First-principles data

Ge, silver at an interstitial site, at the energy minimum of the migration path; DFT-r2SCAN (remark: this method missed its lab check); relaxation volume (charge +1, Fermi level at the valence band top): 19.2 Å³; relaxation volume (charge +1, Fermi level at the conduction band bottom): 26.7 Å³
amorphous HfO2 with 6.7 OH per nm², reaction O-H* + HfCp(NMe2)3 → O-Hf(C5H5)(NMe2)2* + HNMe2 (HfCp(NMe2)3 = (cyclopentadienyl)tris(dimethylamido)hafnium) at a full inhibitor layer of acetic acid (bound by AcOH + OH* → C2H3O2* + H2O; 6.7 per nm²), less one molecule per cell,, 1.19 nm² cell; ωB97M-V//r²SCAN+rVV10 (remark: not checked against measurements; a surface atom is drawn up, over an unknown barrier; from a constrained structure, not a true saddle; one patch of a glass that a learned potential made; the top may be a constrained point on the way into the layer); transition-state energy (relative to the separated reactants): 1.65 eV; shift of the transition-state energy by the inhibitor (inhibited less uninhibited surface, each at its best site): 3.46 eV
single gas-phase pair of neutral Hf and Ta atoms, zero of energy at infinitely separated atoms, lowest electronic state obtained; scalar-relativistic PBE0 (remark: not checked against measurements); interaction energy (0.9 Å apart): 432.3 eV; interaction energy (1 Å apart): 255.3 eV
OH-terminated amorphous InGaZnO4 (6.9 OH nm⁻²), reaction OH* + aniline → NHPh* + H2O, supercell area 1.16 nm², p_gas = 10 Pa; transition-state theory on HSE06-D3(BJ)//r²SCAN+rVV10 (remark: not checked against measurements; one patch of a glass that a learned potential made; other bonds change too; the slab has a lower form); Arrhenius activation energy of desorption of the gaseous product (250 °C): 0.84 eV; log10 of the rate constant of desorption of the gaseous product in s⁻¹ (250 °C): 9.0
an isolated pair of neutral Br and Ru atoms, lowest electronic state found, relative to the separate atoms; scalar-relativistic PBE0 (remark: not checked against measurements); interaction energy (0.7 Å apart): 731.2 eV; interaction energy (0.8 Å apart): 453.6 eV; interaction energy (0.9 Å apart): 286.0 eV; interaction energy (1 Å apart): 179.6 eV; interaction energy (1.1 Å apart): 111.9 eV; interaction energy (1.2 Å apart): 70.03 eV
methyl-terminated amorphous SiO2 with residual OH (2.8 Si-CH3 and 1.4 OH per nm²), a model of SiOCH, reaction O-H* + Ru(EtCp)2 → O-Ru(EtCp)* + EtCpH (Ru(EtCp)2 = bis(ethylcyclopentadienyl)ruthenium) at a full inhibitor layer of (dimethylamino)dimethyl(3,3,3-trifluoropropyl)silane (bound by SiMe2(C2H4CF3)(NMe2) + H* → SiC5H10F3* + C2H7N; 0.7 per nm²), in-plane cell area 1.45 nm²; rev-vdW-DF2//r²SCAN+rVV10 (remark: not checked against measurements; an unconfirmed saddle; includes a rearrangement of the surface; one patch of a glass that a learned potential made; the slab may have a lower form); transition-state energy (relative to the separated reactants): 1.91 eV; activation barrier (from the adsorbed state): 2.58 eV; shift of the transition-state energy by the inhibitor (inhibited less uninhibited surface, each at its best site): 0.70 eV
adsorbate-free W(110) surface, ordered monolayer of the alkyne C8H6 (R-C≡CH → RCC* + ½ H2, R = phenyl), coverage 4.04 molecules nm⁻², 2 per surface cell; optB88-vdW on rev-vdW-DF2 geometries (remark: not checked against measurements; noisy by about 0.05 eV); work function of the uncoated surface: 5.07 eV
phosphorus substituting for aluminum at the (211) twin boundary in θ-CuAl2, 1 solute atom per 0.74 nm²; DFT-PBEsol (remark: not checked against measurements; the solute relaxes over 1 Å off that site); segregation energy from a substitutional site in bulk CuAl2 (negative if bound) (most stable site): -0.30 eV